First-principles data

Compound  Case  Functional  Remark  Binding energy (positive if bound) relative to a free H atom (charge +1 before and after) [eV]
O vacancy with added H near the interface of SiO2 on the polar faces of 4H-SiC  2.6 Å into the amorphous SiO2 from interface 1, the Si face, (0001), of 4H-SiC against SiO2  HSE06  one site in one model; the carrier is trapped on other atoms nearby; the passivant doesn't stay bonded at the defect; not checked against measurements  3.51